amorphous Al2O3 with 7.2 F per nm², surface Al atom (bonded to F and 4 O, and to F of the adsorbate; 1.9 Å below the adsorbate-free surface's top heavy atom) beside intact adsorbed hexafluorobutadiene, coverage 0.90 per nm² / PBEsol ΔSCF on r²SCAN+rVV10 geometries (remark: its lab check passed, but had no case like this; one small patch, and a learned potential made the glass; the surface is metastable, as it has a lower form; its calibration, in a metal, may not carry over) / Al 2p3/2 binding energy (referenced to the vacuum level of the adsorbate-free surface, calibrated to one measured line): 81.72 eV